According to PBE0@PBE, MgPb3I8 (magnesium lead iodide) (P2/m, No. 10) has a theoretical band gap of 3.76 eV.
At the vdW-DF level, the (10-10) surface plane of wurtzite copper(I) chloride (9.9 Å film) shows an electron affinity of 4.22 eV.
At the PBEsol level, In4Sb3P (P-43m, No. 215) shows a theoretical gap between filled and empty levels of 0.000 eV.
According to PBEsol, Zr3C2 (R-3c) has a lattice constant a of 5.704 Å and a lattice constant c of 16.06 Å.
At the PBE level, the (100) surface plane of Mg2Zn3O5 (magnesium zinc oxide) (C2/m, No. 12) (3.4 Å film) shows a surface energy of 0.82 J/m².
At the PBE level, InGaPSb (Cm, No. 8) (remark: doubtful: it includes the strain energy of another functional's geometry) shows a formation energy of -0.14 eV per atom.
At the MACE-MPA-0 (machine-learned potential) level, the (100) surface plane of VMnC (vanadium manganese carbide) (I-4m2, No. 119) (5.9 Å film) shows a surface energy of 2.08 J/m².
At the PBE level, ZrAlB4 (Pmmm) shows a lattice constant a of 3.112 Å, a lattice constant b of 3.424 Å and a lattice constant c of 5.321 Å.
At the r²SCAN level, ZrSiC2 (P3m1, No. 156) shows a lattice constant a of 3.319 Å and a lattice constant c of 11.20 Å.
At the PBE level, Pb substituting for In (site 5 of 6) in In6Al2N7As (Cm) (1 in 12) shows a substitution energy of 1.92 eV.
At the RPBE level, the (11-20) surface plane of CdZnTe2 (cadmium zinc telluride) (R3m, No. 160) (8.9 Å film) shows an electron affinity of 3.35 eV.
At the r²SCAN level, Ti(In) (site 2 of 3) in InAlAs2 (indium aluminum arsenide) (P1, No. 1) (1 in 6) (remark: doubtful) shows a lattice constant c of 10.99 Å.
According to r²SCAN+rVV10, a 2D slab of WMoO6 (tungsten molybdenum oxide) (Pmc21, No. 26) (2 layers) has a hole mass (harmonic mean over directions) of 1.187 m_e.
According to LDA, a sheet of MnBi2Te4 (R-3m) (2 layers) has an ionization potential of 4.76 eV.
At the PBE level, the (010) surface of ZrGa2 (Cmmm) (6.5 Å film) shows a density of states within about 0.2 eV of the Fermi level of 0.374 states/eV per atom.
According to optB88-vdW, a 2D slab of WReSe4 (tungsten rhenium selenide) (Cm, No. 8) (1 layer) has a work function of 4.46 eV.
According to PBE, a sheet of BAs (Fmm2) (1 layer) has an ionization potential of 4.94 eV.
According to PBEsol, Al(Sn) in Ir-Sn compound IrSn2 (Fm-3m, No. 225) (1 in 16) has a lattice constant a of 6.318 Å, a mean distance from the doped site to its 4 nearest neighbours of 2.687 Å and a change in volume per atom of -1.395 %.
At the PBE+D3(BJ) level, In4S3Te3 (Cm) shows a lattice constant a of 19.12 Å, a lattice constant b of 4.034 Å, a lattice constant c of 7.018 Å, a density of 5.802 g/cm³, a mean distance to the nearest neighbour of 2.615 Å and a β of the conventional cell of 97.27 °.
At the HSE06 level, the (0001) surface plane of quartz-type germania (9.6 Å film) shows a theoretical band gap of 5.12 eV. Experimentally, bulk GeO2 (hexagonal, quartz type, P3121) has a band gap of 6.6 eV.
At the PET-OMat-S (machine-learned potential) level, Ni2Pt6GeSi3 (Pm, No. 6) shows a volume of 14.6 Å³ per atom.
At the PBEsol level, the (10-10) surface plane of Al2InGa3Sb6 (aluminum indium gallium antimonide) (P31m, No. 157) (19.7 Å film) shows an electron affinity of 4.02 eV.
According to PBEsol, the (110) surface plane of B33 ZrNi (9.3 Å film) has a surface energy of 2.17 J/m².
According to PBEsol, GeSiO4 (C2, No. 5) has a lattice constant a of 8.911 Å, a lattice constant b of 5.044 Å and a lattice constant c of 8.420 Å.